Calculations on an O atom (bonded to 1 In, 1 Ga and 2 Zn; 2.47 Å from the defect) at interstitial H (charge -1; as a hydroxyl; nearest metals In at 2.5 Å, Zn at 2.6 Å, In at 2.6 Å, Ga at 2.8 Å and Zn at 2.8 Å) in amorphous InGaZnO$_{4}$ generated with a cooling rate of 3 K/ps with r2SCAN meta-GGA (remark: such values missed their lab check; a learned potential made the glass; it may ionize in a larger cell; metals trap two of the electrons, and in HSE06 such forms are almost never as stable as charge +1) yield a C_Q(¹⁷O) of 3.23 MHz and a η$_{Q}$ of 0.64.